CsNaInBi (R3m) by PBEsol -> second-order elastic constant C13 7.30 GPa, second-order elastic constant C33 19.30 GPa, second-order elastic constant C44 7.80 GPa, Poisson's ratio (Voigt–Reuss–Hill average) 0.311, longitudinal sound velocity v_l (polycrystalline) 2.146 km s⁻¹, v_t (polycrystal) 1.123 km s⁻¹
Br2CoCrS2, 2D sheet, -1% uniaxial strain along a shortest lattice vector by LDA -> largest on-site spin moment 2.620 μ_B
CoFeMnPt (I-4m2) by PBEsol (remark: not the ground state) -> theoretical electronic band gap 0.00 eV
B4TaV (Pmma) by PBEsol -> theoretical electronic band gap 0.00 eV